DFT results

* TiB2 (space group P6/mmm), vacancy-assisted Ge migration, substituting for Ti, as a complex with a vacant Ti site: PBEsol on r²SCAN geometries (remark: the same calculation in r2SCAN missed its lab check; may not be converged with the cell's size) extrinsic diffusion activation energy (fixed vacancy concentration) 4.30 eV
* Ni2Si (space group Pnma), vacancy-assisted K migration, substitutional on the Ni site, paired with a Ni vacancy, b < a < c setting: RPBE on r²SCAN geometries (remark: the same calculation in r2SCAN missed its lab check; an upper bound) extrinsic diffusion activation energy (fixed vacancy concentration) 0.89 eV
* OsAl (space group Pm-3m), vacancy-assisted Zn migration, substituting for Al, as a complex with a vacant Al site: r²SCAN (remark: this method missed its lab check; an upper bound) extrinsic diffusion activation energy (fixed vacancy concentration) 3.83 eV
* Mo2C (space group Pbcn), vacancy-assisted Zr migration, Mo-site substitution plus Mo vacancy, a < c < b cell convention: r²SCAN (remark: this method missed its lab check) extrinsic diffusion activation energy (fixed vacancy concentration) 2.54 eV
* TaN (space group P-62m), vacancy-assisted Cu migration, substituting for Ta, as a complex with a vacant Ta site: r²SCAN (remark: this method missed its lab check; may not be converged with the cell's size) extrinsic diffusion activation energy (fixed vacancy concentration) 3.84 eV
* TiC (space group Fm-3m), vacancy-assisted Hf migration, substituting for Ti, as a complex with a vacant Ti site: r²SCAN (remark: this method missed its lab check; a lower path may be missing) extrinsic diffusion activation energy (fixed vacancy concentration) 5.81 eV
* HfN (space group Fm-3m), Ga migration by the vacancy mechanism, on N's site, paired with a vacancy of N: r²SCAN (remark: this method missed its lab check) extrinsic diffusion activation energy (fixed vacancy concentration) 3.22 eV
* RhSi (space group Pnma), vacancy-assisted W migration, substitutional on the Rh site, paired with a Rh vacancy, b < a < c setting: PBEsol on r²SCAN geometries (remark: the same calculation in r2SCAN missed its lab check; an upper bound) extrinsic diffusion activation energy (fixed vacancy concentration) 2.53 eV
* TaSi2 (space group P6222), Ga migration by the vacancy mechanism, on Si's site, paired with a vacancy of Si: RPBE on r²SCAN geometries (remark: the same calculation in r2SCAN missed its lab check) extrinsic diffusion activation energy (fixed vacancy concentration) 0.72 eV
* TiSi2 (space group Cmcm), vacancy-assisted Zn migration, Si-site substitution plus Si vacancy, a < c < b cell convention: r²SCAN (remark: this method missed its lab check) extrinsic diffusion activation energy (fixed vacancy concentration) 1.05 eV
* TaB2 (space group P6/mmm), vacancy-assisted Zn migration, substituting for Ta, as a complex with a vacant Ta site: optB86b-vdW on r²SCAN geometries (remark: the same calculation in r2SCAN missed its lab check; an upper bound) extrinsic diffusion activation energy (fixed vacancy concentration) 5.18 eV
* Ti2AlN (space group P6_3/mmc), vacancy-assisted Fe migration, substituting for Al, as a complex with a vacant Al site: RPBE on r²SCAN geometries (remark: the same calculation in r2SCAN missed its lab check) extrinsic diffusion activation energy (fixed vacancy concentration) 0.79 eV
* Nb4N3 (space group I4/mmm), Ag migration by the vacancy mechanism, on Nb's site, paired with a vacancy of Nb: RPBE on r²SCAN geometries (remark: the same calculation in r2SCAN missed its lab check) extrinsic diffusion activation energy (fixed vacancy concentration) 3.04 eV
* RuAl (space group Pm-3m), vacancy-assisted K migration, substituting for Al, as a complex with a vacant Al site: optB86b-vdW on r²SCAN geometries (remark: the same calculation in r2SCAN missed its lab check; a structure wasn't relaxed in its final electronic state; a lower path may be missing; the vacancy wasn't relaxed in its final electronic state) extrinsic diffusion activation energy (fixed vacancy concentration) 1.79 eV
* RhAl (space group Pm-3m), vacancy-assisted Y migration, substituting for Rh, as a complex with a vacant Rh site: r²SCAN (remark: this method missed its lab check; may not be converged with the cell's size; an upper bound) extrinsic diffusion activation energy (fixed vacancy concentration) 3.38 eV
* Mo3Si (space group Pm-3n), vacancy-assisted Ru migration, substituting for Mo, as a complex with a vacant Mo site: r²SCAN (remark: this method missed its lab check; an upper bound) extrinsic diffusion activation energy (fixed vacancy concentration) 2.60 eV
* MoN (space group Pnma), vacancy-assisted Rh migration, on the Mo site, paired with a V_Mo, axes b < c < a: optB86b-vdW on r²SCAN geometries (remark: the same calculation in r2SCAN missed its lab check; the perfect host can distort, which makes this less sure) extrinsic diffusion activation energy (fixed vacancy concentration) 2.57 eV
* AuAl2 (space group Fm-3m), vacancy-assisted W migration, substituting for Al, as a complex with a vacant Al site: RPBE on r²SCAN geometries (remark: the same calculation in r2SCAN missed its lab check) extrinsic diffusion activation energy (fixed vacancy concentration) 1.18 eV
* Ta2AlC (space group P6_3/mmc), vacancy-assisted K migration, substituting for Al, as a complex with a vacant Al site: PBEsol on r²SCAN geometries (remark: the same calculation in r2SCAN missed its lab check) extrinsic diffusion activation energy (fixed vacancy concentration) 0.52 eV
* TiN (space group Fm-3m), vacancy-assisted La migration, substituting for Ti, as a complex with a vacant Ti site: optB86b-vdW on r²SCAN geometries (remark: the same calculation in r2SCAN missed its lab check) extrinsic diffusion activation energy (fixed vacancy concentration) 3.26 eV
* IrO2 (space group P4_2/mnm), vacancy-assisted Ca migration, substituting for Ir, as a complex with a vacant Ir site: optB86b-vdW on r²SCAN geometries (remark: the same calculation in r2SCAN missed its lab check; a structure wasn't relaxed in its final electronic state) extrinsic diffusion activation energy (fixed vacancy concentration) 4.36 eV
* ZrC (space group Fm-3m), vacancy-assisted Ti migration, substituting for Zr, as a complex with a vacant Zr site: optB86b-vdW on r²SCAN geometries (remark: the same calculation in r2SCAN missed its lab check; a lower path may be missing) extrinsic diffusion activation energy (fixed vacancy concentration) 4.56 eV
* Ni2Al3 (space group P-3m1), vacancy-assisted Co migration, substituting for Al, as a complex with a vacant Al site: RPBE on r²SCAN geometries (remark: the same calculation in r2SCAN missed its lab check; an upper bound) extrinsic diffusion activation energy (fixed vacancy concentration) 0.72 eV
* ZrN (space group Fm-3m), vacancy-assisted Mg migration, substituting for Zr, as a complex with a vacant Zr site: optB86b-vdW on r²SCAN geometries (remark: the same calculation in r2SCAN missed its lab check) extrinsic diffusion activation energy (fixed vacancy concentration) 4.13 eV
* Ru2Al3 (space group I4/mmm), Ir migration by the vacancy mechanism, on Ru's site, paired with a vacancy of Ru: PBEsol on r²SCAN geometries (remark: the same calculation in r2SCAN missed its lab check) extrinsic diffusion activation energy (fixed vacancy concentration) 3.43 eV
* ZrSi2 (space group Cmcm), vacancy-assisted Fe migration, on Zr's site, paired with a Zr vacancy, axes c < a < b: RPBE on r²SCAN geometries (remark: the same calculation in r2SCAN missed its lab check; may not be converged with the cell's size) extrinsic diffusion activation energy (fixed vacancy concentration) 2.74 eV
* NbAl3 (space group I4/mmm), vacancy-assisted Zn migration, substituting for Al, as a complex with a vacant Al site: optB86b-vdW on r²SCAN geometries (remark: the same calculation in r2SCAN missed its lab check) extrinsic diffusion activation energy (fixed vacancy concentration) 1.10 eV
* VN (space group P-6m2), vacancy-assisted Al migration, from substitutional Al on the N sublattice plus an N vacancy, the most stable pair having Al on an V site: PBEsol on r²SCAN geometries (remark: the same calculation in r2SCAN missed its lab check; a structure wasn't relaxed in its final electronic state; an upper bound) extrinsic diffusion activation energy (fixed vacancy concentration) 2.29 eV
* ZrB2 (space group P6/mmm), vacancy-assisted vanadium migration, substituting for Zr, as a complex with a vacant Zr site: optB86b-vdW on r²SCAN geometries (remark: the same calculation in r2SCAN missed its lab check; may not be converged with the cell's size) extrinsic diffusion activation energy (fixed vacancy concentration) 5.20 eV
* NbSi2 (space group P6_222), vacancy-assisted Cu migration, substituting for Nb, as a complex with a vacant Nb site: PBEsol on r²SCAN geometries (remark: the same calculation in r2SCAN missed its lab check; an upper bound) extrinsic diffusion activation energy (fixed vacancy concentration) 4.41 eV
* ScAl (space group Pm-3m), Mg migration by the vacancy mechanism, on Al's site, paired with a vacancy of Al: r²SCAN (remark: this method missed its lab check; the whole cell distorts, so it may depend on the cell's size; an upper bound) extrinsic diffusion activation energy (fixed vacancy concentration) 2.91 eV
* Ti2CN (space group I4_1/amd), vacancy-assisted Nb migration, atomically ordered alloy, impurity substituting for titanium and paired with a vacant titanium site: r²SCAN (remark: this method missed its lab check) extrinsic diffusion activation energy (fixed vacancy concentration) 4.53 eV